DFT results

crystal  symmetry  case  method  remark  result
Ga$_4$Al$_3$N$_3$P$_4$  Cm  neutral nitrogen vacancy defect (VN) (next to 1 Al and 3 Ga), 42 atoms/cell  r²SCAN+D4  doubtful  M$_{tot}$ per cell 0.093 μB; maximum local spin moment 0.013 μB
V$_2$OF$_4$  P-1  tin replacing vanadium ($\mathrm{Sn_{V}}$), substitution level 1/8  BEEF-vdW  -  M$_{tot}$ per cell 13 μB; maximum local spin moment 2.054 μB
Co$_5$IrPd$_6$  Cm  near pair  r2SCAN  doubtful  M$_{tot}$ per cell 25.66 μB
La$_4$Ni$_3$O$_8$  I4/mmm  cobalt replacing nickel (CoNi) (site 2 of 2), substitution level 1/6  HSE06  -  M$_{tot}$ per cell 7 μB; maximum local spin moment 2.591 μB
Sc$_2$Mn$_2$O$_7$  Fd-3m  yttrium replacing scandium (YSc), substitution level 1/8  r²SCAN+rVV10  -  M$_{tot}$ per cell 24 μB; maximum local spin moment 2.668 μB
KAgF$_4$  I4/mcm  neutral silver self-interstitial ($\mathrm{Ag_{i}}$), 24 atoms/cell  PBEsol+D3(BJ)  doubtful  M$_{tot}$ per cell 0.000 μB; maximum local spin moment 0.000 μB
Ba3CaTa2O9  P-3m1  W substituting for Ta, 1 in 6  vdW-DF2  -  M$_{tot}$ per cell 0.999 μB; maximum local spin moment 0.571 μB
alpha-MoO3  Pnma  Mn substituting for Mo, 25% Mn  PBEsol+SOC  -  M$_{tot}$ per cell 0.991 μB; maximum local spin moment 0.811 μB; maximum on-site orbital magnetic moment (absolute value) 0.024 μB
Ti$_2$Pt$_2$InBi  Fdd2  silver replacing platinum (AgPt), substitution level 1/8  PBEsol  doubtful  M$_{tot}$ per cell 0.332 μB; maximum local spin moment 0.071 μB
YTiSi$_2$O$_7$  C2  neutral silicon vacancy defect (VSi), 33 atoms/cell  PBEsol  -  M$_{tot}$ per cell 1 μB; maximum local spin moment 0.325 μB
monazite-type CaSeO$_4$  P2$_1$/c  fluorine replacing oxygen (FO) (site 4 of 4), substitution level 1/16  r²SCAN+D3(BJ)  -  M$_{tot}$ per cell 1 μB; maximum local spin moment 0.257 μB
CsCoC$_4$O$_4$  I-4  neutral cobalt vacancy defect (VCo), 40 atoms/cell  PBEsol  -  M$_{tot}$ per cell 1 μB; maximum local spin moment 0.038 μB
RbAg3Te2  P-3m1  neutral Te-on-Ag antisite, 36-atom cell  r2SCAN  -  M$_{tot}$ per cell 1 μB; maximum local spin moment 0.234 μB
Mg$_2$Cd$_4$SSe$_5$  Pm  antimony replacing selenium (SbSe) (site 1 of 5), substitution level 1/10  PBEsol+SOC  doubtful: the moment doesn't fit the electron count, so bands are partly filled on this k-mesh  M$_{tot}$ per cell 0.670 μB; maximum local spin moment 0.149 μB; maximum on-site orbital magnetic moment (absolute value) 0.026 μB
Ga$_6$N$_4$PAs  P3m1  iron replacing gallium (FeGa) (site 5 of 6), substitution level 1/18  PBEsol  doubtful: the moment doesn't fit the electron count, so bands are partly filled on this k-mesh  M$_{tot}$ per cell 4.028 μB; maximum local spin moment 3.379 μB
beta-YPS  C2/m  manganese at the yttrium position, site fraction 1/6  PBEsol  -  M$_{tot}$ per cell 4 μB; maximum local spin moment 3.409 μB
hafnon (HfSiO$_4$)  -  potassium replacing hafnium (KHf), substitution level 1/8  r2SCAN  -  M$_{tot}$ per cell 2.999 μB; maximum local spin moment 0.167 μB
BaRuO$_4$F  C2/m  osmium replacing ruthenium (OsRu), substitution level 1/4  HSE06  -  M$_{tot}$ per cell 4 μB; maximum local spin moment 0.446 μB
Hg$_4$Zn$_2$Se$_3$Te$_3$  Pm  bismuth replacing tellurium (BiTe) (next to 4 Hg), substitution level 1/6  LDA  doubtful: the moment doesn't fit the electron count, so bands are partly filled on this k-mesh  M$_{tot}$ per cell 0.567 μB; maximum local spin moment 0.143 μB
MgVO3  Cmcm  Mo substituting for Mg, 25% Mo  AM05  -  M$_{tot}$ per cell 6 μB; maximum local spin moment 1.285 μB
chalcopyrite CuAlS$_2$  -  bismuth replacing sulfur (BiS), substitution level 1/16  r²SCAN+D3(BJ)  -  M$_{tot}$ per cell 1 μB; maximum local spin moment 0.210 μB
YLuO$_3$  R3c  neutral lutetium vacancy defect (VLu), 30 atoms/cell  r2SCAN  -  M$_{tot}$ per cell 3 μB; maximum local spin moment 0.712 μB
Sr$_4$CaTe$_5$  I4/mmm  neutral tellurium vacancy defect (VTe) (next to 6 Sr), 30 atoms/cell  r²SCAN+D3(BJ)-ATM  -  M$_{tot}$ per cell 0.000 μB; maximum local spin moment 0.000 μB
CdHgZn$_2$S$_4$  P-42m  neutral mercury vacancy defect (VHg), 32 atoms/cell  PBEsol  doubtful: the moment doesn't fit the electron count, so bands are partly filled on this k-mesh  M$_{tot}$ per cell 0.886 μB; maximum local spin moment 0.089 μB
La$_2$NiPtO$_6$  C2/m  gallium replacing nickel (GaNi), substitution level 1/4  r2SCAN  not the ground state; doubtful: the moment doesn't fit the electron count, so bands are partly filled on this k-mesh  M$_{tot}$ per cell 5.15 μB; maximum local spin moment 1.552 μB
CoC4N2H4Cl2  -  neutral C vacancy in a sheet, 26-atom cell  HSEsol  -  M$_{tot}$ per cell 6 μB; maximum local spin moment 2.679 μB
karrooite (MgTi2O5)  Cmcm  In substituting for Mg, 1 in 6  HLE16  -  M$_{tot}$ per cell 1 μB; maximum local spin moment 0.136 μB
SiO2  Cc  Br substituting for O (site 2 of 4), 1 in 24  r²SCAN+D3(BJ)-ATM  -  M$_{tot}$ per cell 1 μB; maximum local spin moment 0.139 μB
CsMnCrF6  P312  neutral Mn interstitial, 27-atom cell  r2SCAN  -  M$_{tot}$ per cell 31 μB; maximum local spin moment 4.604 μB
MgZn$_7$O$_8$  I-4m2  copper replacing zinc (CuZn) (site 2 of 2), substitution level 1/14  PBEsol+SOC  -  M$_{tot}$ per cell 0.992 μB; maximum local spin moment 0.541 μB; maximum on-site orbital magnetic moment (absolute value) 0.145 μB
GdSF  P4/nmm  neutral fluorine self-interstitial ($\mathrm{F_{i}}$), 24 atoms/cell  HSE06  doubtful  M$_{tot}$ per cell 55.5 μB; maximum local spin moment 6.856 μB
Al$_6$C$_3$N$_2$  R-3m  silicon replacing aluminum (SiAl) (next to 1 C and 3 N), substitution level 1/24  r²SCAN+D3(BJ)  doubtful  M$_{tot}$ per cell 0.125 μB; maximum local spin moment 0.004 μB